Task: estimate the PBEsol result for rhodium cluster (n = 2) on a bare MgO(100) substrate (most stable cluster geometry obtained, surface reaction not included) (remark: the same calculation in r2SCAN+rVV10 missed its lab check).
Answer: binding energy per atom against isolated adatoms (positive if bound) 1.02 eV, energy to detach one atom as an isolated adatom 2.03 eV, energy per atom relative to the bulk metal 3.69 eV and binding energy per atom against free atoms (positive if bound) 2.99 eV